Simulation summary

* Au2NiSn (P4/mmm): HSE06 formation energy per atom 0.00 eV atom⁻¹
* V2Pd3 (I4/mmm): rSCAN (remark: doubtful: it includes the strain energy of another functional's geometry) formation energy per atom -0.23 eV atom⁻¹
* HgVC4N4S4 (I-4, #82): MACE-MPA-0 (machine-learned potential) (remark: doubtful: it relaxed to a cell whose proportions differ from the given one's by over 8%) formation energy per atom -0.02 eV atom⁻¹
* Cu2SiSe3 (Cm), Cm order: PET-OMat-S (machine-learned potential) formation energy per atom -0.19 eV atom⁻¹
* Pb4CdS3Se2 (R3m, #160): SCAN+rVV10 (remark: doubtful: it includes the strain energy of another functional's geometry) formation energy per atom -0.60 eV atom⁻¹
* Sr6Pt2Au (P-31m, #162): MS-PBEl formation energy per atom -0.55 eV atom⁻¹
* WSBr2I2 (P1, #1): LDA (remark: doubtful: it includes the strain energy of another functional's geometry) formation energy per atom -0.61 eV atom⁻¹
* HgCu5 (P4/mmm): PBEsol+D3(BJ) (remark: doubtful: it includes the strain energy of another functional's geometry) formation energy per atom 0.08 eV atom⁻¹
* MnCu3Al2 (P4/mmm, #123): MACE-MPA-0 (machine-learned potential) (remark: not the ground state) formation energy per atom -0.10 eV atom⁻¹
* Cd5ZnS4Te2 (P3m1, #156): GAM formation energy per atom -0.44 eV atom⁻¹
* CaBi2SnO6 (R3, #146): SevenNet-l3i5 (machine-learned potential) formation energy per atom -1.72 eV atom⁻¹
* FeGe2 (P42/mnm): r2SCAN formation energy per atom 0.17 eV atom⁻¹
* In3GaTe2S2 (F222, #22): MACE-MPA-0 (machine-learned potential) formation energy per atom -0.32 eV atom⁻¹
* Ba2IrC6 (Fm-3m, #225): MS-PBEl formation energy per atom 1.60 eV atom⁻¹
* LuMn2Sn2 (I4/mmm, #139): PBEsol (remark: not the ground state) formation energy per atom -0.07 eV atom⁻¹
* Hf4BC3 (Pm-3m, #221): revTPSS formation energy per atom -0.95 eV atom⁻¹